Calculated properties

1. TaAs [I41md], free-standing 1.12 nm thick (112) film, 10 atomic layers, unlike faces with the top one Ta-terminated, 300 K, current along [1-10], by projection on atomic spheres: DFT-r2SCAN (remark: magnetic here, unlike the bulk, perhaps spuriously; functionals differ widely on its moments; very sensitive to the Fermi level) ballistic conductance projected onto layer 1 from the top (Ta), normalised to the total 30.9 %, ballistic conductance projected onto layer 2 from the top (As), normalised to the total 2.7 %, ballistic conductance projected onto layer 3 from the top (Ta), normalised to the total 12.7 %, ballistic conductance projected onto layer 4 from the top (As), normalised to the total 2.0 %, ballistic conductance projected onto layer 5 from the top (Ta), normalised to the total 10.0 %, ballistic conductance projected onto layer 6 from the top (As), normalised to the total 1.9 %
2. C6H6 adsorbed on Ru(10-15): optB88-vdW//rev-vdW-DF2 (remark: the same calculation in rev-vdW-DF2 missed its lab check) energy of adsorption (negative = exothermic) -2.37 eV, formation energy relative to CH4(g) and H2(g) 3.91 eV
3. As2Se3 [C2/m], In on As's site, on the 4i site with 6 Se neighbours at a mean 2.68 Å: r²SCAN+rVV10 with HSE06 band edges (remark: a further charge may be stable; this method missed its lab check) only stable charge state 0.00 e
4. β-Si3N4(0001) with 6.0 NH2 and 6.0 NH per nm², Si atom (in C2H7NSi; bonded to H and N, and to 2 N of the surface) of the adsorbed product of the step N-H* + N-SiH(NMe2)2* → (N)2SiH(NMe2)* + HNMe2 (earlier: SiH(NMe2)3 binds at N-H and loses NMe2 as HNMe2), coverage 0.67 per nm²: r²SCAN ΔSCF on r²SCAN+rVV10 geometries (remark: its lab check passed, but had no case like this; the product may have lower forms) Si 2p3/2 binding energy (referenced to the vacuum level of the adsorbate-free surface, calibrated to one measured line) 104.83 eV, Si 2p3/2 relative binding energy (substrate line set to zero) 0.16 eV, initial-state component of the Si 2p3/2 binding energy shift with respect to the substrate line -0.03 eV, final-state term of ΔE_B(Si 2p3/2) relative to the substrate peak 0.19 eV
5. gas-phase dissociative ionization e⁻ + Mg(NH2)(OiPr) → Mg(NH2) + OiPr⁺ (rearranged) + 2 e⁻: CCSD(T)//ωB97X-D3(BJ) (remark: not checked against measurements) E_th (thermochemical, 0 K) 9.97 eV
6. reaction MoH2Cp2* → MoH2(cyclo[CCHCHCHCH])(Cp)* + H* on Mo(110) precovered with 11.4 NH per nm², 1.75 nm² cell: harmonic transition-state theory on r²SCAN+rVV10//rev-vdW-DF2 (remark: the same calculation in rev-vdW-DF2 missed its lab check on clean surfaces' barriers; the layer rearranges into a higher form than its reference, and a lower one may exist; the barrier may be too low, as DFT didn't follow the whole path; may be too fast, as any rise to the separated fragments isn't counted) log10 of the reactive uptake coefficient at 300 °C, excluding site blocking by the layer -8.5
7. otherwise H-covered Si(001)-2×1, band of the Ge-Si stretch of SiH3 bonded to Ge (mixed with the motion of the slab's own bonds; one mode per cell) at the reacting site after the step SiH3Cl(g) → SiH3* + Cl* (at neighbouring atoms of two dimers in one row (bare Ge and bare Ge)), 2.4 nm² cell: DFT-PBEsol (remark: the product may have lower forms) harmonic frequency 342 1/cm
8. a-In–Ga–Zn–O with cation ratio In:Ga:Zn = 1:1:2, O atom (neighbours In at 2.11 Å (which has 4 O), Zn at 2.18 Å (4 O), Zn at 2.23 Å (5 O), In at 2.28 Å (5 O); 2.64 Å from the defect) at an O vacancy (charge +1; the missing O was bonded to 2 In and 1 Ga; nearest metals Ga at 1.8 Å, In at 2.2 Å, In at 2.2 Å, Ga at 3.3 Å and Ga at 3.5 Å): HSE06 on r²SCAN geometries (remark: a learned potential made the glass; it may ionize in a larger cell; this form is never the stable one in HSE06) site-projected s spin magnetisation (PAW sphere) 0.008 electrons, p-orbital spin population in the atom's PAW sphere 0.048 electrons